Computed values

intermetallic La₂IrPd (space group No. 123), (110) surface plane, film thickness 10.1 Å by HSE06 → electron work function 2.67 eV
intermetallic Sc₃RuPt₂, (101̄0) thin film, approximately 12 Å thick, {211} in cubic notation, with palladium replacing the outermost platinum by r2SCAN → electron work function 3.37 eV
CaRhSi (space group P4/nmm), (100) surface, 8.2 Å film by r2SCAN → electron work function 3.37 eV
TiPt2Al (space group P4/mmm), (110) surface, 4.0 Å film by MS-B86bl → electron work function 4.45 eV
YMn2Ga4 (space group I4/mmm), (101) surface, 12.1 Å film by PBEsol → electron work function 4.67 eV
CrTi₂Te₄ (chromium titanium telluride), (110) thin film, thickness ≈ 7 Å, indices referred to the ordered cell by PBEsol → electron work function 4.70 eV
SrNi4P2, (001) film, about 9 Å thick (on the ordered crystal's own axes) by HSE06 (remark: doubtful: this k-mesh is coarse for a metal) → electron work function 3.60 eV
beta-PtO₂ (space group No. 58), (100) surface plane, film thickness 6.7 Å by r²SCAN+D3(BJ) → electron work function 6.83 eV
YNiZnSi₂ (yttrium nickel zinc silicide) (space group No. 119), (100) surface plane, film thickness 7.8 Å by r²SCAN-L → electron work function 4.15 eV
Sc₂SnN (scandium tin nitride) (space group No. 194), (112̄0) surface plane, film thickness 4.9 Å by PBEsol → electron work function 2.95 eV
ZnAl (space group P4/mmm), (110) surface, 11.9 Å film by r2SCAN → electron work function 4.53 eV
Pd3Au (space group I4/mmm), (100) surface, 9.8 Å film by r2SCAN → electron work function 5.16 eV
intermetallic MgPt₈ (space group No. 139), (110) surface plane, film thickness 11.7 Å by rev-vdW-DF2 → electron work function 5.77 eV
Zr₄C₂TeSe (space group No. 187), (112̄0) surface plane, film thickness 6.9 Å by PBEsol → electron work function 3.73 eV
Co2Pt (space group I41/amd), (001) surface, 5.5 Å film by N12 → electron work function 4.74 eV
CoPd3 (space group I4/mmm), (100) surface, 7.6 Å film by LDA → electron work function 5.36 eV
intermetallic Pd₂AuIn₂ (space group No. 127), (100) surface plane, film thickness 11.1 Å by r2SCAN → electron work function 4.28 eV
ZrTi₂SnSe₈ (zirconium titanium tin selenide) (space group No. 12), 2D sheet, 1 layer thick by r²SCAN+D3(BJ) → electron work function 5.81 eV
intermetallic Y₄Au₃Zn (space group No. 123), (110) surface plane, film thickness 7.5 Å by r²SCAN+SOC → electron work function 3.40 eV
HfSTe, Br substituting for S in a sheet, 25% Br by r2SCAN (remark: doubtful) → electron work function 4.42 eV
MgAuSb, (110) film, about 11 Å thick (on the ordered crystal's own axes), with Zn for the outermost Mg by r2SCAN → electron work function 4.39 eV
intermetallic Ga₈Al₃ (space group No. 12), (100) surface plane, film thickness 4.3 Å by r²SCAN+SOC (remark: doubtful) → electron work function 4.54 eV
intermetallic La₆Co₂Ni (space group No. 162), (112̄0) surface plane, film thickness 10.3 Å by PBEsol → electron work function 2.67 eV
intermetallic Ba₄Sr₃Ca₂ (space group No. 12), (100) surface plane, film thickness 9.0 Å by r²SCAN+SOC → electron work function 2.23 eV
In₄SnTe₅ (indium tin telluride) (space group No. 139), (100) surface plane, film thickness 8.8 Å by r²SCAN+D3(BJ)+SOC → electron work function 4.50 eV
Rh3Sn4 (space group R-3m), (10-11) surface, 10.5 Å film by r²SCAN+rVV10 → electron work function 4.38 eV
GaGe2Bi, (110) film, about 8 Å thick, with Sn for the outermost Bi by MS-B86bl → electron work function 4.23 eV
FePdP (space group P4/nmm), (100) surface, 5.4 Å film by r2SCAN → electron work function 4.85 eV
NbRu2RhAl2 (space group P4mm), (110) surface, 8.6 Å film by r2SCAN → electron work function 4.61 eV
SrRuIrGa2 (space group I-4m2), (100) surface, 6.4 Å film by HSE06 → electron work function 3.93 eV
intermetallic ZrAg₅ (space group No. 12), (110) surface plane, film thickness 11.0 Å by HSE06 → electron work function 4.06 eV
intermetallic RuIr₄ (space group No. 87), (100) surface plane, film thickness 15.1 Å by r²SCAN+rVV10 → electron work function 5.20 eV